3R-AgInO2, (0001) plane strained biaxially by -0.5% by SCAN → energy relative to the unstrained cell 0.898 meV/atom, mean in-plane stress, positive in tension -1.177 GPa
fcc Ir [Fm-3m], (001) plane strained biaxially by -1.5% by GFN1-xTB (tight binding) → energy relative to the unstrained cell 8.315 meV/atom, mean in-plane stress, positive in tension -6.213 GPa
rhombohedral GeTe, [1-100] axis strained uniaxially by -1% by DFT (PBE) → energy relative to the unstrained cell 0.681 meV/atom, uniaxial stress, positive in tension -0.626 GPa
AuIn2 [Fm-3m], +3% biaxial strain in the (111) plane, other dimensions held by RPBE (remark: doubtful) → energy relative to the unstrained cell 14.05 meV/atom